With r2SCAN, we obtain for La₃Rh₄Ge₄ (Immm) an average Bader charge of La of 1.57 e, an average Bader charge of Rh of -0.84 e and an average Bader charge of Ge of -0.34 e. Calculations on Mg₁₄NbZn (P6̄m2) with r2SCAN yield an average Bader charge of Mg of 0.64 e, an average Bader charge of Nb of -6.41 e and an average Bader charge of Zn of -2.39 e.